Simulation summary

crystal; space group; method; calculated E_g [eV]
ordered LiI0.5Cl0.5; P3m1; hybrid DFT (HSE06); 5.0
Mg(HSO4)2·2H2O; P-1; DD-r²SCANH; 10.8
KNbO2; P6_3/mmc; HSEsol; 1.8
BaCuSb; P6_3/mmc; hybrid DFT (HSE06); 0.2
K2FeF4; I4/mmm; r²SCAN+U; 3.0
O3Sb2Se2Sr2; C2; hybrid DFT (HSE06); 2.1
BeSiTe3; C2/m; hybrid DFT (HSE06); 1.5
YF3 (yttrium(III) fluoride); P6_3/mmc; hybrid DFT (HSE06); 7.2